Computed values

According to r2SCAN ΔSCF on r2SCAN+rVV10 geometries, a surface Mo atom (bonded to 2 H and 10 Mo; 0.1 Å above the adsorbate-free surface's top heavy atom) beside reacted SiH3(NMe2) (split into C2H6NSi (on Mo) and 3 × H (on Mo)) on bare Mo(110) (coverage 0.89 per nm²) (remark: its lab check passed, but had no case like this; other products may be lower) has a BE(Mo 3d5/2) relative to the Fermi edge with single-line experimental calibration of 227.88 eV, a XPS chemical shift of Mo 3d5/2 from the substrate component of -0.02 eV, a Mo 3d5/2 XPS shift due to initial-state effects, measured from the substrate's own peak of 0.17 eV and a relaxation contribution to the Mo 3d5/2 chemical shift with respect to the substrate peak of -0.19 eV.